DFT results

SnSiSe3 (P21/c, monoclinic), 119Sn Mössbauer spectroscopy by r2SCAN+rVV10 => Sn Mössbauer shift δ (w.r.t. CaSnO3 or SnO2) 3.61 mm/s, Sn Mössbauer ΔEQ 1.03 mm/s, principal EFG component Vzz at the Sn site -12.4 ×10²¹ V/m², tin electric field gradient (EFG) asymmetry parameter 0.07